Simulation summary

Crystal, Space group, System, Theory, Remark, Result
H⁺ release from aqueous [Mn(C₅H₇O₂)(H₂O)₄]⁺ with elimination of H₂O to form dissolved [Mn(C₅H₇O₂)(OH)(H₂O)₂], -, "ligand, in any protonation state: acetylacetonate", ωB97M-V/C-PCM//B3LYP-D4 with no outer waters and a literature proton hydration energy, the same calculation in ωB97M-V/SMD missed its lab check, pK_a at 25 °C 11.5
A-La₂O₃, -, "Zr atom occupying a La lattice site complexed with a Si atom occupying a La lattice site, charge +2, C1 but nearly Cs symmetry, local vibrational mode: the highest of 4 found about its light atoms, mainly a stretch of O-Si", DFT-r2SCAN, "its lab check passed, but had no case like this", harmonic wavenumber 886 cm-1; harmonic frequency with the defect's ²⁸Si replaced by ³⁰Si 872 cm-1; harmonic LVM frequency with one ¹⁶O located 1.64 Å from the defect Si replaced by ¹⁸O 867 cm-1
bond scission step Co(CH₂CHCH₂)(CO)₃* → Co(CH₂CHCH)(CO)₃* + H* on the Co/Si-terminated (100) facet of CoSi decorated with Co adatoms at 20.5 nm⁻², -, surface cell area 1.56 nm², rev-vdW-DF2, this method missed its lab check on clean surfaces' barriers; an adsorbed state may be short-lived; it may split as it lands; DFT didn't follow the whole path, Ea from the adsorbed reactant 0.90 eV
Ti, P6₃/mmc, Ga substituting for Ti at the I2 intrinsic stacking fault on (0001), DFT-r2SCAN, this method probably overstates the magnetism, μ(Ga) at the nearest site to the fault plane 0.00 μ_B